We ran OFR2 on cubic La2NiGa6 [Fm-3m, #225] and found that its computed Eg is 0.0 eV.

When TlSe-type In0.5Ga0.5Se [I4/mcm, #140] is calculated with r²SCAN, the formation energy from the elements is -0.6 eV atom⁻¹.

When Al_Pt in hexagonal Fe2CoPt [P-6m2, #187] (Al doping level: 25%) is calculated with r²SCAN, the density of states N(E) averaged over approximately EF ± 0.4 eV is 0.797 states/eV per atom, the spin polarization near EF is -67.30 %, the cell spin magnetic moment is 31.14 μ_B and the largest atomic spin magnetic moment is 3.038 μ_B.

When TaGa2Al [I4/mmm] is calculated with PBEsol, the θD from the mean sound velocity is 425.0 K.